Task: estimate the rev-vdW-DF2 result for CH₃OH on Cp-precovered Ir(111) (1.9 Cp/nm²) (simulation cell of 1.61 nm² in the surface plane) (remark: the layer has a lower arrangement that the search missed).
Answer: maximum C-H bond length within the adsorbate 1.11 Å, d(C–O) in the adsorbate 1.43 Å and d(O–H) in the adsorbate 0.99 Å